First-principles data

rev-vdW-DF2 run on elementary step MoO2Br2* → MoO2Br* + Br* on Br-covered Mo(110) with 3.6 preadsorbed Br atoms per nm², A = 1.12 nm² (remark: this method missed its lab check on clean surfaces' barriers; the saddle has no imaginary mode on a rigid slab; the layer rearranges into a higher form than its reference, and a lower one may exist) finished: apparent activation barrier, referenced to the gas-phase reactant = -4.49 eV, change in apparent activation energy relative to the clean surface, both measured from the gas phase = 0.69 eV